Simulation summary

V2Mn2FeAl (space group Cmcm), on the lattice of Nb2Mn2FeAl | GGA-PBEsol (remark: doubtful) | DOS within ~0.4 eV of EF 1.238 states/eV per atom | spin polarisation of the electronic states near the Fermi level 25.58 % | highest spin moment of any atom 1.693 Bohr magnetons
TlMgSbBr6 (space group P312) | v2-sregTM | direction-averaged hole mass mh (harmonic mean) 2.324 m_e
BaPb4S5 (space group Immm) | r²SCAN | effective mass of electrons 0.35 m_e
MnV5B8 (space group C2), -0.5% biaxial strain in the (100) plane | HSE | computed bandgap 0.0 eV